Simulation summary

UCoP2 (space group P4/nmm) by r²SCAN => electric field gradient (EFG) V$_{zz}$ at cobalt nuclei -0.75 ×10²¹ V/m², EFG asymmetry parameter η at the Co site 0.00, Co NQCC (absolute value) 7.59 MHz, highest NQR transition frequency for Co 1.63 MHz
triclinic Mn(SO$_{4}$)$_{2}$·2H$_{2}$O (space group P$\bar{1}$) by r2SCAN+U+rVV10 => hole effective mass at 3 degrees from the crystallographic a direction 3.7 m0, hole effective mass at 14° from the normal to the ab plane 34 m0
orthorhombic Sc$_{3}$Se (space group Pnma) by r²SCAN => stiffness coefficient c$_{11}$ 132 GPa, stiffness coefficient c$_{12}$ 47.8 GPa, stiffness coefficient c$_{13}$ 53.0 GPa, stiffness coefficient c$_{22}$ 124 GPa, stiffness coefficient c$_{23}$ 34.2 GPa, stiffness coefficient c$_{33}$ 93.3 GPa
orthorhombic In$_{5}$Bi$_{6}$ (space group Immm) by r2SCAN+rVV10 => interband imaginary permittivity ε″ at 3 eV 13, interband imaginary permittivity ε″ at 5 eV 3.0
VCr2 (space group I4/mmm) by r²SCAN => real part of the dielectric constant at a wavelength of 633 nm 23, ε$_{2}$ at 633 nm 26
tetragonal Sc$_{2}$Ir$_{5}$SiB$_{2}$ (space group P4/mbm) by r²SCAN => bulk modulus 265 GPa
trigonal TbTmGeI$_{2}$ (space group P3m1) by r2SCAN+rVV10 => density-of-states mass of conduction electrons 1.1 m0, conduction band effective density of states N$_{c}$ at 300 K 2.9e+19 cm^-3, spacing of the two lowest CBs 2.54 eV, effective mass (holes) 0.89 m0, valence-band density-of-states effective mass 1.8 m0, effective DOS N$_{v}$ (T = 300 K) 6.3e+19 cm^-3
orthorhombic Na$_{7}$O$_{2}$I$_{3}$ (space group Cmmm) by r2SCAN with spin–orbit coupling => spin splitting ΔE$_{VB}$ 0.00 meV, α (VB spin splitting) 0.00 eV Å, SOC-induced conduction-band spin splitting 0.00 meV, conduction-band spin-splitting constant α 0.00 eV Å
tetragonal Ba$_{2}$Au$_{4}$In$_{3}$Bi (space group P$\bar{4}$m2) by r²SCAN => 400–700 nm absorption cross section per volume of a sphere in water in the small-particle limit 24 μm²/μm³, 700–1350 nm absorption cross section per volume of a sphere in water in the small-particle limit 4.9 μm²/μm³
TaMnPt2 (space group P4/mmm) by r²SCAN => average atomic basin volume of tantalum from Bader analysis 13.0 Å3, average atomic basin volume of manganese from Bader analysis 10.7 Å3, average atomic basin volume of platinum from Bader analysis 18.3 Å3
monoclinic AgAlGe$_{2}$O$_{6}$ (space group C2/c) by r²SCAN => bulk modulus 57 GPa
tetragonal Pt$_{5}$Ge$_{2}$ (space group P4/mmm) by r²SCAN => ω$_{p}$ 2.42 eV, root-mean-square Fermi velocity 5.34 ×10⁵ m/s, ρ$_{0}$ × λ 45.9 ×10⁻¹⁶ Ω m², smallest intraband plasma frequency 2.41 eV, largest principal plasma frequency 2.43 eV, figure of merit ρλ along the optimal transport axis 43.0 ×10⁻¹⁶ Ω m²
orthorhombic YSc$_{5}$Ir$_{6}$ (space group Cmmm) by r²SCAN => yttrium 4d occupation number per atom 2.3, centroid of the occupied Y 4d PDOS (E$_{F}$ = 0) -3.26 eV, scandium 3d occupation number per atom 1.8, centroid of the occupied Sc 3d PDOS (E$_{F}$ = 0) -2.99 eV, iridium 5d occupation number per atom 8.1, centroid of the occupied Ir 5d PDOS (E$_{F}$ = 0) -3.04 eV
monoclinic Cs$_{4}$Sb$_{2}$O$_{5}$ (space group Cm) by r2SCAN+rVV10 => hydrostatic pressure coefficient of the energy gap -6.7 meV/GPa, calculated dE_g/d ln V 0.17 eV, calculated V(∂E$_{g}$^dir/∂V) 0.17 eV, hydrostatic bulk modulus 24.5 GPa
orthorhombic Sc$_{2}$ZrPd$_{4}$Ge$_{4}$ (space group Immm) by r²SCAN => mean imaginary dielectric constant ε₂ due to interband transitions at wavelengths of 800 to 2500 nm 27
Y4Cu3O4S4 (space group I-42m) by r²SCAN => average atomic basin volume of yttrium from Bader analysis 13.2 Å3, average atomic basin volume of copper from Bader analysis 12.6 Å3, average atomic basin volume of oxygen from Bader analysis 12.3 Å3, average atomic basin volume of sulfur from Bader analysis 24.6 Å3
tetragonal KS$_{2}$ (space group I$\bar{4}$2d) by r2SCAN with spin–orbit coupling => spin splitting ΔE$_{VB}$ 0.00 meV, SOC-induced conduction-band spin splitting 3 meV
Pd8Si2Te (space group C2/m) by r²SCAN => formation energy -0.5 eV/atom
tetragonal Pd$_{12}$In$_{3}$Ge (space group P4/mmm) by r²SCAN => optical reflectivity R at 450 nm 62 %, optical reflectivity R at 550 nm 66 %, optical reflectivity R at 633 nm 68 %, optical reflectivity R at 650 nm 67 %
tetragonal CdFeNpO$_{6}$ (space group P4$_{2}$nm) by r2SCAN+U => neptunium 5f occupation number per atom 3.5, barycentre of the filled part of the Np 5f band referenced to the valence band edge E$_{v}$ -2.30 eV, oxygen 2p occupation number per atom 4.7, barycentre of the filled part of the O 2p band referenced to the valence band edge E$_{v}$ -2.52 eV
monoclinic NiCo$_{2}$O$_{6}$ (space group C2/m) by r2SCAN+U+rVV10 => effective mass of electrons 5.70 m0
NaBeAsO4 (space group I-4) by r²SCAN => r²SCAN energy gap without spin-orbit interaction 5.25 eV
monoclinic TlSrMnBr$_{5}$ (space group C2/c) by r2SCAN+U+rVV10 => NN Mn–Br separation 2.51 angstrom, NN Sr–Br separation 2.92 angstrom, NN Tl–Br separation 3.17 angstrom
tetragonal Y$_{2}$Sc$_{4}$Si$_{3}$O$_{2}$ (space group I4/mmm) by r²SCAN => bulk resistivity times mean free path along the axis where the product is largest 87.7 ×10⁻¹⁶ Ω m², transport spin polarization 16 %